compound; symmetry; functional; result
wurtzite-derived ZnSiN₂; -; r²SCAN; E_form -0.97 eV/atom
tetragonal Fe₅Si₂B(101) slab; I4/mcm; r²SCAN; vacuum work function 4.30 eV